Computed values

r²SCAN predicts that TlSbB2O6 (space group Cc, #9) has an atomic volume of 12.8 A^3/atom.